crystal, symmetry, method, calculated band gap [eV]
Ni2TiS4, C2/m, r²SCAN, 0.00
Al1 Co1 Ge1 Mg1 O6, R-3, r²SCAN, 2.36
C2 F3 N1, R3m, GW (G₀W₀@r2SCAN), 13.28
In2 P2 Te1 Zn1, P-3m1, HSE, 0.71